Simulation summary

At the revPBE+D3(BJ) level, tetragonal SnO (-0.8% isotropic strain within the (001) plane) shows a density of states within about 0.2 eV of the Fermi energy of 0.053 states/eV per atom, a strain-induced change in total energy of 1.232 meV atom⁻¹ and a ⟨σ_∥⟩ (tension positive) of -1.317 GPa. According to DFT (PBEsol), monoclinic Zr3Si3N8 (Pm) has a ρ of 4.229 g/cc, a ⟨d_NN⟩ of 1.841 Å, a lattice parameter a of 7.941 Å, a b of 3.177 Å, a lattice constant c of 7.954 Å and a lattice parameter β (conventional cell) of 113.1 degrees.